Simulation summary

HSEsol predicts that a thin (110)-oriented layer of Ti4AgZn (roughly 8 Å in thickness, outermost Ag sites occupied by Cu) has a theoretical bandgap of 0.0 eV.